Relaxed structures from a DFT study of P on Si's site in ZrSiO4 (I41/amd)

They can include metastable forms and reference structures, such as a clean host or a free molecule. Learned potentials proposed many of the starting structures, and made any amorphous part.

A periodic cell (O120PSi29Zr30, charge -3), relaxed in HSE06:
180
Lattice="-9.9342 3.3114 -8.982 3.3114 9.9342 8.982 9.9342 -3.3114 -8.982" pbc="T T T"
O -0.006 0.458 -16.813
Si 0.01 1.667 -15.734
O -1.194 1.677 -14.653
O 1.232 1.678 -14.662
Zr -3.309 1.509 -14.254
O 3.324 -0.424 -13.795
O 0.007 3.769 -13.136
Zr -0.013 1.678 -12.737
O -4.53 1.636 -12.304
O -2.076 1.647 -12.302
O 2.092 1.666 -12.303
O 2.082 4.972 -11.659
Zr 6.64 -1.649 -11.238
Si -3.305 1.63 -11.247
Si 3.308 1.66 -11.226
Zr 0.001 4.987 -11.221
O 0.016 0.453 -10.81
O -6.611 2.888 -10.814
O 0.003 2.887 -10.801
O -3.31 2.859 -10.171
O 3.31 7.076 -10.152
O 3.318 0.448 -10.144
O 3.291 2.873 -10.149
Si 6.613 1.64 -9.713
Si 0.004 1.665 -9.737
Zr -3.319 4.955 -9.745
Zr 3.331 4.98 -9.747
O 5.414 -1.63 -9.335
O 7.849 -1.605 -9.349
O -5.407 4.97 -9.317
O -1.224 4.968 -9.323
O 1.21 4.988 -9.314
O 5.376 4.96 -9.27
O -1.213 1.646 -8.666
O 1.217 1.639 -8.661
O 5.381 1.65 -8.654
O 7.797 1.624 -8.606
O 1.237 8.274 -8.637
Si 6.637 -1.628 -8.267
Zr -3.312 1.625 -8.255
Zr 3.314 1.662 -8.23
Si -6.624 4.974 -8.246
Si -0.011 4.985 -8.24
Zr 3.308 8.299 -8.239
O 3.304 -0.446 -7.814
O -3.332 3.734 -7.832
O 3.294 3.752 -7.82
O -3.331 6.164 -7.824
O 3.327 6.193 -7.821
O 6.612 -0.438 -7.177
O -0.014 3.715 -7.215
O -6.617 3.759 -7.17
O -6.615 6.184 -7.162
O 6.555 3.744 -7.098
O -0.049 6.16 -7.142
O 6.549 6.192 -7.106
Zr -0.01 1.603 -6.765
Si -3.342 4.947 -6.754
Zr 6.618 1.628 -6.704
Si 3.3 4.974 -6.748
Zr 0.047 8.335 -6.558
O 4.584 8.389 -6.366
O -2.109 1.626 -6.342
O 2.086 1.644 -6.318
O 4.511 1.649 -6.325
O -4.531 1.665 -6.313
O 8.717 1.658 -6.295
O -2.088 8.225 -6.305
O 2.184 8.249 -6.281
O -4.513 8.277 -6.298
O -2.126 4.925 -5.689
O -4.548 4.961 -5.672
O 2.059 4.966 -5.71
O 4.49 4.972 -5.655
O 8.693 4.986 -5.635
Zr -0.052 4.819 -5.309
Si -3.309 1.652 -5.249
Si 3.305 1.651 -5.237
Si 9.941 1.669 -5.236
Zr -6.622 4.973 -5.238
Zr 6.567 4.969 -5.193
Si -3.288 8.265 -5.217
Si 3.424 8.335 -5.234
O 0.021 9.536 -4.992
O -0.095 2.747 -4.929
O 0.007 0.377 -4.816
O 6.619 0.442 -4.826
O 6.62 2.876 -4.791
O 0.22 6.884 -4.801
O -6.616 7.058 -4.815
O 6.644 7.083 -4.807
O 3.308 0.421 -4.177
O -3.309 2.867 -4.175
O 3.326 2.851 -4.16
O 9.929 2.884 -4.154
O -3.307 7.04 -4.159
O 3.687 7.162 -4.167
O -3.295 9.492 -4.162
O 3.363 9.557 -4.17
Si 0.002 1.616 -3.766
Zr 3.149 5.063 -3.756
Si 6.623 1.637 -3.746
Zr -3.295 4.977 -3.731
Zr 9.92 4.975 -3.729
Si -6.612 8.272 -3.73
Si 6.654 8.295 -3.738
O 1.144 4.353 -3.412
P 1.065 6.754 -3.432
O -1.265 4.906 -3.347
O -5.413 4.966 -3.318
O 5.397 4.988 -3.319
O 7.836 4.973 -3.295
O 1.215 1.612 -2.692
O 5.413 1.638 -2.658
O -1.21 1.655 -2.693
O 7.84 1.652 -2.665
O 1.332 8.159 -2.712
O 7.876 8.278 -2.674
O -5.421 8.274 -2.647
O 5.479 8.341 -2.616
O -1.268 8.229 -2.443
Zr 3.311 1.686 -2.276
Si 0.036 5.065 -2.325
Si 6.598 4.972 -2.239
Zr -3.169 8.271 -2.2
Zr 3.393 8.309 -2.226
O -3.331 3.742 -1.819
O 3.324 3.752 -1.807
O 9.939 3.765 -1.81
O -3.314 6.164 -1.8
O 3.306 6.196 -1.789
O 9.954 6.19 -1.808
O -3.307 10.389 -1.822
O 6.61 3.749 -1.167
O -0.011 3.791 -1.183
O 6.617 6.19 -1.162
O 0.03 10.375 -1.163
O -0.104 6.121 -1.005
Zr 0.008 1.728 -0.779
Zr -0.107 8.255 -0.815
Si -3.308 11.605 -0.761
Si 3.329 4.96 -0.734
Si 9.943 4.977 -0.712
Zr 6.647 8.279 -0.738
O 2.096 1.672 -0.339
O 2.09 8.292 -0.35
O 4.535 8.277 -0.309
O -2.124 8.294 -0.177
O 2.117 4.956 0.349
O 4.546 4.97 0.342
O 8.7 4.971 0.316
O -4.523 11.602 0.308
O -2.096 11.588 0.325
Zr -0.015 4.978 0.74
Si 3.281 8.261 0.733
Zr 6.659 4.954 0.764
Si -3.379 8.274 0.817
O 0.01 2.879 1.156
O -0.012 7.056 1.224
O 6.634 7.058 1.17
O -0.025 9.512 1.193
O 9.963 7.053 1.711
O 3.295 7.051 1.82
O 3.296 9.47 1.819
Zr 3.321 4.962 2.247
Si 6.613 8.272 2.247
Zr -3.298 11.594 2.234
Si -0.029 8.288 2.257
O 1.233 4.968 2.69
O 1.197 8.289 3.336
O 5.39 8.263 3.311
O 7.823 8.271 3.316
Zr 3.3 8.251 3.744
O 3.315 6.172 4.165
O 0.01 10.374 4.816
Zr 6.639 8.258 5.24
O 2.094 8.268 5.662
O 4.528 8.268 5.659
Si 3.314 8.291 6.737
O 3.308 9.513 7.801

A periodic cell (O120PSi29Zr30, charge -2, net moment 1 μB), relaxed in HSE06:
180
Lattice="-9.9342 3.3114 -8.982 3.3114 9.9342 8.982 9.9342 -3.3114 -8.982" pbc="T T T"
O 0.013 0.45 -16.803
Si 0.034 1.673 -15.737
O -1.178 1.746 -14.675
O 1.242 1.664 -14.657
Zr -3.277 1.704 -14.294
O 3.308 -0.432 -13.79
O 0.028 3.764 -13.146
Zr -0.021 1.669 -12.734
O 2.101 1.658 -12.306
O -4.573 1.846 -12.349
O -2.065 1.753 -12.324
O 2.101 4.974 -11.664
Si -3.344 1.429 -11.316
Zr 6.616 -1.657 -11.23
Si 3.315 1.653 -11.23
Zr 0.005 4.955 -11.244
O -0.023 0.444 -10.811
O -6.657 2.887 -10.792
O 0.029 2.868 -10.814
O 3.316 0.438 -10.153
O -3.327 2.767 -10.199
O 3.318 2.867 -10.151
O 3.319 7.062 -10.154
Zr -3.311 4.858 -9.77
Si 6.621 1.649 -9.721
Si 0.001 1.657 -9.731
Zr 3.312 4.966 -9.744
O -1.219 4.904 -9.358
O 1.221 4.926 -9.353
O 7.837 -1.651 -9.327
O 5.399 -1.649 -9.33
O -5.406 4.951 -9.32
O 5.387 4.976 -9.283
O 1.226 1.641 -8.666
O 1.237 8.276 -8.673
O -1.201 1.664 -8.643
O 5.406 1.651 -8.645
Si 6.615 -1.662 -8.255
Zr -3.311 1.648 -8.25
Si -0.001 4.918 -8.282
Zr 3.305 1.651 -8.235
Si -6.616 4.971 -8.237
Zr 3.308 8.276 -8.234
O 3.306 -0.444 -7.819
O -3.318 3.745 -7.834
O 3.315 3.744 -7.811
O -3.306 6.172 -7.817
O 3.32 6.17 -7.827
O -0.001 6.167 -7.282
O 6.627 -0.422 -7.196
O 0.006 3.727 -7.194
O -6.626 3.76 -7.156
O -6.602 6.189 -7.163
O 6.558 3.755 -7.104
O 6.569 6.193 -7.1
Zr -0.009 1.681 -6.72
Zr 6.624 1.671 -6.734
Si -3.316 4.96 -6.748
Si 3.311 4.965 -6.739
Zr 0.039 8.211 -6.644
O 2.163 8.237 -6.374
O -4.539 1.663 -6.294
O -2.099 1.658 -6.303
O 2.097 1.656 -6.325
O 4.524 1.653 -6.311
O 8.73 1.657 -6.318
O -4.506 8.278 -6.286
O -2.086 8.324 -6.312
O 4.555 8.286 -6.294
O -2.111 4.949 -5.666
O -4.531 4.957 -5.668
O 2.103 4.966 -5.667
O 4.516 4.978 -5.646
O 8.703 4.954 -5.623
Zr -0.004 5.116 -5.273
Si -3.315 1.657 -5.233
Si 3.303 1.664 -5.241
Si 9.947 1.662 -5.245
Zr -6.615 4.97 -5.235
Zr 6.604 4.977 -5.199
Si -3.274 8.284 -5.211
Si 3.317 8.281 -5.242
O 0.011 7.022 -5.01
O 0.404 9.602 -4.957
O 6.643 0.48 -4.874
O 0.005 0.429 -4.807
O 0.001 2.866 -4.829
O 6.616 2.887 -4.797
O -6.606 7.065 -4.819
O 6.614 7.069 -4.79
O 3.28 0.452 -4.166
O 3.31 2.878 -4.162
O 9.932 2.874 -4.164
O 3.295 7.077 -4.151
O 3.307 9.509 -4.18
O -3.318 2.868 -4.149
O -3.289 7.06 -4.146
O -3.27 9.492 -4.122
Si 6.621 1.649 -3.752
Si -0.002 1.669 -3.752
Zr -3.291 4.978 -3.742
Zr 3.287 4.977 -3.744
Zr 9.93 4.964 -3.715
Si -6.604 8.281 -3.741
Si 6.599 8.29 -3.727
P -0.122 9.174 -3.443
O -5.4 4.966 -3.322
O -1.227 5.002 -3.301
O 1.225 4.987 -3.313
O 5.396 4.964 -3.309
O 7.829 4.96 -3.3
O -1.218 1.65 -2.67
O 5.401 1.628 -2.682
O 7.838 1.631 -2.684
O 1.211 1.664 -2.663
O -5.405 8.277 -2.654
O 5.379 8.295 -2.657
O 7.82 8.28 -2.657
O 1.139 8.45 -2.674
O -1.239 8.197 -2.373
Zr 3.232 8.295 -2.259
Zr 3.306 1.656 -2.248
Si 6.61 4.938 -2.226
Si 0.004 4.991 -2.249
Zr -3.264 8.272 -2.179
O -3.306 3.748 -1.818
O 9.935 3.744 -1.821
O 3.319 3.756 -1.82
O -3.336 6.178 -1.804
O 3.301 6.191 -1.819
O 9.932 6.175 -1.82
O -3.271 10.389 -1.804
O 6.612 3.711 -1.172
O -0.007 3.751 -1.188
O 6.61 6.165 -1.164
O 0.051 6.157 -1.117
O -0.016 10.363 -1.003
Zr 0 1.661 -0.765
Zr 6.598 8.268 -0.753
Si 3.323 4.973 -0.744
Si 9.935 4.959 -0.731
Zr -0.047 8.249 -0.664
Si -3.313 11.606 -0.735
O 2.1 1.67 -0.329
O 2.086 8.257 -0.325
O 4.512 8.293 -0.329
O -2.123 8.275 -0.183
O -2.095 4.983 0.335
O 2.114 4.959 0.34
O 4.538 4.974 0.335
O 8.704 4.959 0.313
O -4.534 11.587 0.334
O -2.117 11.61 0.362
Zr 0.017 4.962 0.743
Zr 6.653 4.944 0.757
Si -3.37 8.288 0.815
Si 3.302 8.281 0.751
O 0.034 2.879 1.14
O -0.001 7.043 1.226
O 6.603 7.061 1.152
O -0.003 9.487 1.247
O 3.312 7.064 1.83
O 9.923 7.075 1.799
O 3.297 9.492 1.834
Si 6.621 8.268 2.235
Zr 3.34 4.97 2.25
Si -0.009 8.266 2.294
Zr -3.31 11.6 2.26
O 1.234 4.963 2.669
O 5.412 8.27 3.319
O 7.845 8.267 3.294
O 1.212 8.26 3.362
Zr 3.317 8.284 3.749
O 3.328 6.184 4.163
O -0.007 10.372 4.827
Zr 6.648 8.29 5.235
O 2.098 8.276 5.671
O 4.531 8.273 5.66
Si 3.32 8.28 6.738
O 3.323 9.499 7.808

A periodic cell (O120PSi29Zr30, charge -1), relaxed in HSE06:
180
Lattice="-9.9342 3.3114 -8.982 3.3114 9.9342 8.982 9.9342 -3.3114 -8.982" pbc="T T T"
O 0.017 0.445 -16.803
Si 0.01 1.656 -15.726
O -1.21 1.671 -14.661
O 1.221 1.662 -14.646
Zr -3.31 1.731 -14.264
O 3.312 -0.438 -13.793
O 0.025 3.757 -13.153
Zr -0.008 1.672 -12.727
O 2.105 1.649 -12.304
O -4.562 1.798 -12.333
O -2.062 1.796 -12.334
O 2.108 4.969 -11.657
Si -3.312 1.457 -11.282
Zr 6.624 -1.665 -11.215
Si 3.323 1.65 -11.231
Zr 0.002 4.952 -11.246
O -0.029 0.438 -10.802
O -6.657 2.883 -10.798
O 0.031 2.861 -10.814
O 3.326 0.434 -10.154
O -3.316 2.777 -10.189
O 3.326 2.868 -10.157
O 3.32 7.058 -10.15
Zr -3.316 4.875 -9.77
Si 0.002 1.655 -9.724
Si 6.627 1.66 -9.735
Zr 3.31 4.967 -9.737
O -1.221 4.891 -9.365
O 1.22 4.916 -9.354
O 5.41 -1.681 -9.303
O 7.839 -1.675 -9.303
O -5.412 4.95 -9.321
O 5.412 4.98 -9.315
O 1.231 1.637 -8.666
O 5.412 1.665 -8.657
O 1.231 8.263 -8.66
O -1.199 1.663 -8.634
Si -0.005 4.901 -8.289
Si 6.625 -1.693 -8.22
Zr -3.311 1.66 -8.224
Zr 3.308 1.653 -8.24
Si -6.622 4.968 -8.237
Zr 3.294 8.281 -8.227
O 3.311 -0.444 -7.822
O -3.323 3.747 -7.833
O 3.324 3.751 -7.822
O -3.312 6.17 -7.828
O 3.309 6.178 -7.822
O -0.013 6.15 -7.29
O 6.624 -0.435 -7.181
O 0.007 3.717 -7.193
O -6.634 3.756 -7.155
O 6.615 3.758 -7.153
O -6.617 6.185 -7.162
O 6.629 6.185 -7.149
Zr 6.621 1.674 -6.752
Si -3.322 4.963 -6.751
Zr -0.005 1.671 -6.716
Si 3.318 4.966 -6.742
Zr -0.002 8.154 -6.634
O -2.101 1.648 -6.299
O -4.538 1.656 -6.295
O 2.1 1.657 -6.327
O 4.526 1.661 -6.322
O 8.722 1.652 -6.318
O -4.531 8.27 -6.302
O -2.114 8.293 -6.326
O 2.115 8.297 -6.324
O 4.533 8.276 -6.298
O -2.118 4.947 -5.669
O -4.537 4.963 -5.671
O 2.113 4.96 -5.666
O 4.534 4.978 -5.665
O 8.711 4.941 -5.617
Zr -0.002 5.078 -5.278
Si -3.317 1.649 -5.226
Si 3.307 1.667 -5.246
Si 9.941 1.66 -5.246
Zr -6.62 4.967 -5.237
Zr 6.614 4.974 -5.22
Si -3.304 8.283 -5.233
Si 3.307 8.285 -5.231
O 0.001 6.979 -5.009
O 6.616 0.478 -4.874
O 0.001 0.424 -4.799
O -0.001 2.857 -4.826
O 6.612 2.886 -4.818
O -6.615 7.06 -4.819
O 6.62 7.064 -4.807
O 0.001 9.49 -4.804
O 3.288 0.455 -4.167
O 3.315 2.879 -4.166
O 9.934 2.868 -4.162
O -3.299 9.503 -4.157
O 3.303 9.504 -4.157
O -3.319 2.862 -4.147
O -3.304 7.074 -4.148
O 3.306 7.078 -4.144
Si 6.615 1.658 -3.757
Zr -3.292 4.965 -3.753
Si -0.004 1.663 -3.745
Zr 3.29 4.975 -3.748
Zr 9.931 4.958 -3.705
Si -6.611 8.278 -3.747
Si 6.621 8.281 -3.736
O -5.395 4.968 -3.325
O -1.228 4.984 -3.311
O 1.227 4.985 -3.308
O 5.396 4.967 -3.32
O 7.828 4.961 -3.306
P 0.001 9.287 -3.259
O 5.399 1.635 -2.683
O 7.835 1.638 -2.695
O -1.217 1.654 -2.658
O 1.21 1.664 -2.659
O -5.395 8.284 -2.668
O 5.402 8.287 -2.66
O 7.834 8.27 -2.655
O -1.177 8.418 -2.656
O 1.179 8.419 -2.654
Si -0.001 4.998 -2.255
Zr 3.304 1.66 -2.247
Si 6.608 4.943 -2.235
Zr -3.31 8.289 -2.248
Zr 3.314 8.287 -2.244
O -3.31 3.75 -1.819
O 9.932 3.736 -1.816
O 3.313 3.757 -1.826
O -3.301 6.193 -1.824
O 3.305 6.195 -1.817
O 9.934 6.167 -1.812
O -3.283 10.385 -1.818
O 6.608 3.716 -1.177
O -0.005 3.771 -1.174
O 0.001 6.201 -1.153
O 6.606 6.167 -1.166
O -0.003 10.372 -0.96
Zr 0 1.659 -0.758
Si 9.933 4.95 -0.724
Si 3.313 4.972 -0.748
Zr 6.626 8.265 -0.743
Si -3.318 11.602 -0.739
Zr 0.002 8.251 -0.62
O 2.093 1.671 -0.328
O -2.096 8.26 -0.313
O 2.098 8.258 -0.309
O 4.525 8.29 -0.329
O -2.093 4.978 0.327
O 2.095 4.971 0.327
O 4.525 4.967 0.332
O 8.701 4.953 0.32
O -4.539 11.582 0.332
O -2.118 11.611 0.354
Zr 0.005 4.949 0.744
Zr 6.639 4.942 0.745
Si -3.318 8.284 0.756
Si 3.321 8.279 0.762
O 0.006 2.872 1.16
O 0 7.043 1.217
O 6.606 7.06 1.162
O -0.003 9.465 1.247
O 3.322 7.06 1.831
O 3.309 9.491 1.839
O 9.937 7.062 1.87
Zr 3.325 4.966 2.244
Si 6.617 8.275 2.237
Zr -3.316 11.594 2.248
Si -0.001 8.253 2.307
O 1.223 4.964 2.662
O 5.409 8.28 3.321
O 7.838 8.291 3.304
O 1.22 8.249 3.365
Zr 3.318 8.281 3.757
O 3.321 6.181 4.161
O -0.004 10.366 4.834
Zr 6.636 8.303 5.235
O 2.097 8.272 5.677
O 4.529 8.272 5.664
Si 3.317 8.278 6.744
O 3.318 9.497 7.815

A periodic cell (O120PSi29Zr30, net moment 1 μB), relaxed in HSE06:
180
Lattice="-9.9342 3.3114 -8.982 3.3114 9.9342 8.982 9.9342 -3.3114 -8.982" pbc="T T T"
O 0.001 0.436 -16.791
Si -0.004 1.651 -15.715
O -1.221 1.646 -14.637
O 1.212 1.658 -14.639
Zr -3.315 1.704 -14.204
O 3.314 -0.441 -13.803
O -0.02 3.748 -13.149
Zr 0.005 1.662 -12.726
O -4.514 1.67 -12.312
O -2.095 1.656 -12.303
O 2.09 1.654 -12.301
O 2.038 4.967 -11.664
Zr 6.628 -1.665 -11.227
Si -3.31 1.653 -11.223
Si 3.308 1.652 -11.225
Zr -0.01 4.965 -11.218
O -0.003 0.434 -10.812
O -6.621 2.926 -10.79
O -0.006 2.866 -10.806
O 3.314 0.432 -10.151
O -3.312 2.865 -10.144
O 3.298 2.859 -10.142
O 3.299 7.073 -10.142
Si -0.003 1.649 -9.733
Si 6.622 1.621 -9.733
Zr -3.315 4.97 -9.723
Zr 3.323 4.966 -9.746
O 5.411 -1.682 -9.29
O 7.844 -1.681 -9.292
O -5.405 4.984 -9.305
O -1.219 4.973 -9.292
O 1.213 4.974 -9.3
O 5.391 4.97 -9.277
O 1.21 1.644 -8.654
O -1.219 1.651 -8.656
O 1.208 8.279 -8.65
O 5.41 1.637 -8.644
Si 6.629 -1.669 -8.216
Zr -3.314 1.664 -8.227
Zr 3.312 1.658 -8.233
Si -6.623 4.976 -8.233
Si 0.003 4.969 -8.221
Zr 3.324 8.274 -8.239
O 3.316 -0.443 -7.813
O 3.302 3.747 -7.807
O -3.309 3.755 -7.811
O -3.306 6.185 -7.809
O 3.302 6.189 -7.807
O -6.624 3.76 -7.156
O 6.632 3.757 -7.155
O -6.623 6.19 -7.155
O 6.633 6.187 -7.154
O 6.629 -0.446 -7.145
O 0.004 3.747 -7.148
O 0.002 6.179 -7.124
Zr 0.002 8.276 -6.779
Zr 0 1.641 -6.746
Zr 6.619 1.668 -6.746
Si -3.307 4.97 -6.729
Si 3.307 4.968 -6.739
O 2.093 1.649 -6.318
O -4.522 1.657 -6.316
O -2.093 1.66 -6.318
O 4.526 1.655 -6.315
O 8.712 1.658 -6.32
O -4.52 8.28 -6.339
O -2.073 8.278 -6.319
O 2.084 8.28 -6.306
O 4.525 8.277 -6.324
O -4.527 4.962 -5.661
O -2.083 4.964 -5.661
O 2.092 4.972 -5.654
O 4.524 4.967 -5.662
O 8.719 4.97 -5.659
Si -3.308 8.279 -5.252
Si -3.307 1.66 -5.237
Si 3.309 1.65 -5.24
Si 9.925 1.656 -5.239
Zr -0.002 4.916 -5.223
Zr -6.619 4.972 -5.24
Zr 6.623 4.972 -5.245
Si 3.316 8.279 -5.246
O -0.005 0.436 -4.826
O 6.626 0.451 -4.818
O 0.003 2.86 -4.819
O 6.621 2.878 -4.819
O -6.646 7.066 -4.828
O 6.627 7.064 -4.819
O 0.028 7.104 -4.745
O 0.027 9.451 -4.744
O 3.311 0.44 -4.161
O -3.306 2.871 -4.159
O 3.307 2.874 -4.17
O 9.917 2.873 -4.167
O -3.313 7.045 -4.209
O 3.329 7.064 -4.166
O -3.314 9.514 -4.209
O 3.329 9.493 -4.166
Si 0 1.642 -3.74
Si 6.62 1.669 -3.738
Zr -3.319 4.98 -3.723
Zr 3.317 4.964 -3.747
Zr 9.934 4.964 -3.745
Si -6.666 8.279 -3.744
P 0.039 8.278 -3.746
Si 6.639 8.279 -3.745
O -5.419 4.956 -3.328
O -1.203 4.954 -3.331
O 1.217 4.965 -3.322
O 5.407 4.971 -3.322
O 7.837 4.97 -3.323
O -1.11 8.277 -2.751
O 1.229 8.278 -2.774
O -1.213 1.648 -2.662
O 1.214 1.658 -2.666
O 5.405 1.665 -2.664
O 7.831 1.657 -2.658
O 5.421 8.279 -2.666
O 7.845 8.273 -2.66
O -5.493 8.28 -2.649
Zr -3.336 8.279 -2.265
Zr 3.367 8.279 -2.262
Zr 3.31 1.665 -2.249
Si 0.001 4.971 -2.242
Si 6.623 4.969 -2.246
O -3.31 3.695 -1.803
O 9.928 3.748 -1.826
O 3.308 3.763 -1.832
O -3.314 6.104 -1.848
O 3.307 6.192 -1.831
O 9.936 6.176 -1.829
O -3.309 10.453 -1.847
O -0.004 3.759 -1.162
O 6.624 3.754 -1.167
O 0.005 6.2 -1.179
O 6.623 6.184 -1.167
O 0.005 10.358 -1.178
Si 3.306 4.975 -0.752
Si 9.934 4.963 -0.757
Si -3.308 11.626 -0.752
Zr 0.002 1.654 -0.743
Zr -0.016 8.279 -0.711
Zr 6.639 8.278 -0.736
O 2.093 8.278 -0.365
O 2.092 1.673 -0.323
O -2.071 8.282 -0.312
O 4.528 8.277 -0.336
O -2.097 4.955 0.333
O 2.09 4.971 0.325
O 4.523 4.973 0.32
O 8.724 4.966 0.328
O -4.521 11.61 0.334
O -2.093 11.608 0.334
Zr 6.614 4.967 0.747
Si -3.307 8.284 0.744
Si 3.301 8.275 0.731
Zr -0.005 4.961 0.754
O -0.007 2.869 1.173
O 0.007 7.067 1.17
O 6.627 7.062 1.173
O 0.011 9.493 1.171
O 3.3 7.062 1.809
O 3.296 9.489 1.81
O 9.936 7.058 1.864
Zr 3.308 4.968 2.245
Zr -3.307 11.594 2.241
Si 0.003 8.279 2.253
Si 6.626 8.278 2.252
O 1.204 4.965 2.662
O 1.217 8.276 3.326
O 5.402 8.285 3.315
O 7.848 8.282 3.322
Zr 3.314 8.271 3.738
O 3.289 6.18 4.149
O 0.003 10.372 4.815
Zr 6.615 8.266 5.259
O 2.09 8.275 5.661
O 4.515 8.288 5.652
Si 3.307 8.28 6.736
O 3.313 9.497 7.814

A periodic cell (O120PSi29Zr30, charge +1), relaxed in HSE06:
180
Lattice="-9.9342 3.3114 -8.982 3.3114 9.9342 8.982 9.9342 -3.3114 -8.982" pbc="T T T"
O -0.003 0.436 -16.792
Si -0.003 1.651 -15.715
O -1.221 1.649 -14.636
O 1.212 1.654 -14.638
Zr -3.311 1.709 -14.203
O 3.317 -0.44 -13.803
O -0.004 3.752 -13.144
Zr 0.006 1.661 -12.725
O -4.523 1.66 -12.306
O -2.099 1.66 -12.306
O 2.096 1.653 -12.303
O 2.09 4.967 -11.643
Zr 6.628 -1.656 -11.223
Si -3.311 1.652 -11.223
Si 3.311 1.656 -11.225
Zr -0.005 4.967 -11.223
O -0.005 0.434 -10.814
O -6.621 2.867 -10.811
O -0.001 2.869 -10.807
O 3.314 0.439 -10.149
O -3.31 2.863 -10.143
O 3.309 2.872 -10.149
O 3.31 7.061 -10.149
Si -0.002 1.651 -9.734
Si 6.624 1.661 -9.734
Zr -3.313 4.97 -9.727
Zr 3.296 4.966 -9.721
O 5.414 -1.666 -9.296
O 7.841 -1.665 -9.297
O -5.407 4.967 -9.311
O -1.218 4.976 -9.297
O 1.209 4.977 -9.296
O 5.405 4.97 -9.322
O -1.218 1.649 -8.657
O 1.213 1.65 -8.655
O 5.41 1.662 -8.655
O 1.209 8.277 -8.651
Si 6.628 -1.66 -8.217
Zr -3.311 1.665 -8.229
Zr 3.311 1.656 -8.234
Si -6.623 4.967 -8.234
Si -0.006 4.972 -8.217
Zr 3.321 8.278 -8.239
O 3.317 -0.443 -7.812
O -3.308 3.755 -7.81
O 3.305 3.754 -7.812
O -3.308 6.187 -7.81
O 3.304 6.185 -7.811
O -6.623 3.751 -7.156
O 6.633 3.758 -7.171
O -6.623 6.183 -7.156
O 6.632 6.185 -7.17
O 6.626 -0.438 -7.146
O -0.003 3.749 -7.146
O -0.002 6.182 -7.12
Zr 0 8.278 -6.781
Zr 0.001 1.64 -6.746
Zr 6.622 1.671 -6.746
Si -3.308 4.971 -6.733
Si 3.306 4.969 -6.734
O -4.523 1.655 -6.319
O -2.094 1.654 -6.319
O 2.095 1.653 -6.319
O 4.528 1.658 -6.319
O 8.717 1.657 -6.319
O -4.519 8.28 -6.325
O -2.075 8.279 -6.304
O 2.075 8.278 -6.304
O 4.519 8.277 -6.325
O -4.523 4.969 -5.656
O -2.09 4.974 -5.654
O 2.09 4.972 -5.654
O 4.525 4.968 -5.661
O 8.718 4.968 -5.658
Si -3.309 1.655 -5.239
Si 3.311 1.656 -5.242
Si 9.932 1.657 -5.239
Zr -0.001 4.914 -5.221
Zr -6.623 4.967 -5.24
Zr 6.623 4.972 -5.244
Si -3.308 8.279 -5.244
Si 3.308 8.278 -5.244
O 0 0.434 -4.825
O 6.624 0.451 -4.817
O -0.001 2.86 -4.817
O 6.623 2.878 -4.825
O -6.628 7.062 -4.821
O 6.627 7.065 -4.824
O 0 7.103 -4.732
O 0 9.454 -4.732
O 3.314 0.44 -4.164
O -3.307 2.871 -4.162
O 3.309 2.871 -4.164
O 9.932 2.871 -4.161
O -3.316 7.067 -4.161
O 3.316 7.066 -4.161
O -3.315 9.491 -4.161
O 3.316 9.49 -4.161
Si 0 1.641 -3.739
Si 6.622 1.671 -3.739
Zr -3.317 4.961 -3.743
Zr 3.317 4.961 -3.743
Zr 9.934 4.967 -3.743
Si -6.638 8.278 -3.746
P 0 8.278 -3.743
Si 6.638 8.279 -3.746
O -5.407 4.97 -3.321
O -1.213 4.963 -3.324
O 1.212 4.963 -3.324
O 5.408 4.971 -3.324
O 7.838 4.969 -3.324
O -1.175 8.278 -2.754
O 1.176 8.278 -2.754
O -1.214 1.652 -2.661
O 1.216 1.651 -2.665
O 5.407 1.661 -2.665
O 7.837 1.659 -2.661
O -5.418 8.279 -2.668
O 5.418 8.278 -2.668
O 7.845 8.278 -2.661
Zr -3.365 8.279 -2.264
Zr 3.365 8.278 -2.264
Zr 3.311 1.656 -2.245
Si 0 4.97 -2.241
Si 6.624 4.969 -2.246
O -3.31 3.753 -1.825
O 3.31 3.755 -1.829
O 9.933 3.75 -1.827
O -3.307 6.188 -1.832
O 3.305 6.188 -1.831
O 9.936 6.184 -1.827
O -3.305 10.369 -1.831
O -0.001 3.76 -1.161
O 6.623 3.755 -1.166
O 0 6.204 -1.182
O 6.624 6.184 -1.167
O 0.001 10.353 -1.182
Si 3.307 4.971 -0.752
Si 9.934 4.967 -0.757
Si -3.307 11.586 -0.752
Zr 0.002 1.653 -0.745
Zr 0 8.278 -0.704
Zr 6.638 8.279 -0.739
O -2.097 8.281 -0.366
O 2.097 8.276 -0.366
O 2.096 1.656 -0.329
O 4.529 8.275 -0.34
O -2.093 4.974 0.325
O 2.092 4.97 0.325
O 4.523 4.97 0.325
O 8.725 4.968 0.332
O -4.523 11.587 0.325
O -2.091 11.587 0.325
Zr 6.614 4.968 0.743
Si -3.307 8.284 0.732
Si 3.307 8.273 0.732
Zr 0 4.958 0.753
O -0.003 2.868 1.172
O -0.001 7.069 1.165
O 6.63 7.061 1.171
O 0.001 9.488 1.165
O 3.302 7.06 1.812
O 3.302 9.487 1.811
O 9.937 7.064 1.862
Zr 3.309 4.965 2.242
Si 6.628 8.277 2.248
Zr -3.309 11.592 2.242
Si 0 8.278 2.254
O 1.212 4.967 2.663
O 1.217 8.277 3.324
O 5.409 8.277 3.321
O 7.844 8.274 3.328
Zr 3.311 8.273 3.738
O 3.308 6.181 4.158
O 0.002 10.375 4.821
Zr 6.617 8.285 5.239
O 2.096 8.276 5.658
O 4.527 8.274 5.658
Si 3.311 8.276 6.736
O 3.311 9.49 7.816
